Calculated properties

O vacancy with 2 added H atoms near the amorphous HfO2/amorphous InGa3Zn2O8 interface, 5.8 Å into the amorphous HfO2 from interface 1 | HISS (remark: one site in one model; the passivant doesn't stay bonded at the defect; the same calculation in HSE06 missed its lab check) | transition level above valence band of amorphous InGa3Zn2O8 (+4/+2): 3.72 eV
O vacancy with 2 added H atoms near the amorphous Al2O3/amorphous InGa3Zn2O8 interface, 0.4 Å into the amorphous Al2O3 from interface 2 | HISS (remark: one site in one model; the passivant doesn't stay bonded at the defect; includes a wider rearrangement of the stack; an unsure charge correction; the same calculation in HSE06 missed its lab check) | transition level above valence band of amorphous InGa3Zn2O8 (+4/+2): 3.40 eV